Formula  Symmetry  Functional  Harmonic mean of the directional hole effective masses [m₀]
barium titanium tin oxide (Ba2Ti2SnO8)  C2/m  r2SCAN  1.468